crystal, symmetry, theory, remark, K/G, longitudinal wave speed cL [km/s], shear wave velocity [km/s], average acoustic velocity [km/s], T_Debye [K], theoretical minimum κL [W/(m K)]
Al3Ta2Ti3, Immm, r2SCAN meta-GGA, "metallic, and in good metals electrons carry most of the heat", 2.51, 5.38, 2.74, 3.07, 358, 0.93
UNiSr2O6, P2_1/c, r2SCAN+U, -, 2.46, 5.39, 2.77, 3.10, 386, 1.1